Simulation summary

compound	space group	system	theory	result
Ti3Ru2NiGa2Al	#38	-	SevenNet-0 (machine-learned potential)	formation energy from the elements -0.7 eV/atom
Sc2H2IBr3	P3m1	-	HSE06+D3	density 4.566 g/cm^3; mean nearest-neighbor separation 2.454 Å; lattice parameter a 3.640 Å; lattice constant c 14.54 Å; ⟨dNN⟩ (I site, 6-fold coordination) 2.921 Å
Mg4La4CdAg3In4	P-43m	-	r²SCAN	DOS within ~0.4 eV of EF 0.379 states/eV per atom; Hill shear modulus 16.69 GPa; isotropic Young's modulus in the Voigt–Reuss–Hill (VRH) scheme 45.51 GPa; C11 69.48 GPa; C12 48.70 GPa; C44 22.93 GPa
Cd3SnS3Te	#38	at the lattice parameters of Pb3SnS3Te	GGA-PBEsol	DOS within ~0.2 eV of EF 0.092 states/eV per atom